According to r2SCAN+rVV10, a polar Pca2_1 Hf₀.₅Zr₀.₅O₂(001) slab between the Ti faces of two TiN(111) electrodes shorted together (8 cation planes thick, ordered alloy, rock-salt TiN strained to fit the film, abrupt single-domain model, polarization counted from cubic fluorite, with 1/2 O removed and 1/2 F added for each outermost cation at its top interface, polarized toward the top interface, at the interface that the polarization points toward) (remark: not checked against measurements; the film reconstructed here) has a furthest extent of the film's oxygen beyond its last cation layer towards the electrode of 1.37 Å.